Crystal; Symmetry; Case; Method; Remark; m_e* [mₑ]
La2CrO6; I-42m; -1.5% biaxial strain in the (001) plane; DFT (PBE); doubtful; 1.47
orthorhombic Cs2MnSe2; Ibam, #72; same cell size and shape as Cs2MnTe2; r2SCAN meta-GGA; -; 0.26